compound; system; theory; surface energy σ [J/m^2]
FeB-type YPt; (210)-oriented surface; r2SCAN+rVV10; 1.4